Computed values

Ti₂CGe (space group R3̄m), V_C⁰, 28-atom cell, from the pure elements | DFT-HSE06 (remark: doubtful: it includes the strain energy of another functional's geometry) | formation energy 3.1 eV